YLu2AlLa12O4 (Pmm2) was studied in MACE-MPA-0 (machine-learned potential), where its bulk modulus K equals 56 GPa.
WPt3CuAg (I4/mmm) was studied in EAM (force field), where its bulk modulus K equals 199 GPa.
SrCuSb (P63/mmc) was studied in r2SCAN, where its bulk modulus K equals 53 GPa.
Within PET-OMat-S (machine-learned potential), InAlSe3 (Cc) is found to have a bulk modulus K of 22 GPa.